Simulation summary

Task: estimate the r2SCAN+rVV10 result for Ge9Si2C5 in Pm (remark: doubtful: it relaxed to a cell whose proportions differ from the given one's by over 8%).
Answer: ΔHf 0.7 eV per atom

Task: estimate the HSE06@PBE result for akimotoite (MgSiO3) in R-3.
Answer: computed lowest direct band-gap energy E_dir 8.072 eV
As measured, MgSiO3 (enstatite, Pbca) has a band gap of 8.8 eV (300 K, normal-incidence specular reflectance).

Task: estimate the DFT (PBEsol) result for Cu3Ni in Cmmm.
Answer: cell volume per atom 11 A^3/atom

Q: What does DFT (PBEsol) give for orthorhombic-I HfO2 (ε_biax = +1.6% in the (001) plane)?
A: The longest center-to-vertex distance in the O coordination polyhedron is 2.218 angstrom and the strain perpendicular to the (001) plane is -1.138 %.

Task: estimate the DFT (r2SCAN) result for AlGaInAs3 in Cm.
Answer: CBM effective mass 0.07 m0

Task: estimate the DFT (PBEsol) result for SbVO4 in Cmmm (on the lattice of SbNbO4).
Answer: average DOS within approximately ±0.2 eV of the Fermi level 0.624 states/eV per atom and electron spin polarization in an energy window around EF 67.68 %

Q: What does PET-MAD-S 1.6 (machine-learned potential) give for ZrSi5N8 in I-4?
A: The ΔHf is -1.2 eV per atom.

Task: estimate the DFT (PBEsol) result for Fe2CdO4 in I4_1/amd (ε_biax = +1% in the (001) plane).
Answer: strain perpendicular to the (001) plane -1.373 %

Q: What does DFT-LDA give for AlIn3P2N2 in Amm2?
A: The computed energy band gap is 0.0 eV.

Q: What does DFT (PBE) give for B1 CsCl (+1% uniaxial deformation along [111])?
A: The static dielectric constant is 7.
In the lab, unstrained CsCl (phase not stated) shows a static permittivity of 7.2 (single crystal, low frequency).

Task: estimate the DFT (r2SCAN) result for ZnMg3Si2O8 in R-3m.
Answer: computed energy band gap 4.3 eV

Task: estimate the DFT (PBEsol) result for Co2IrTa in P4/mmm.
Answer: cell volume per atom 13 A^3/atom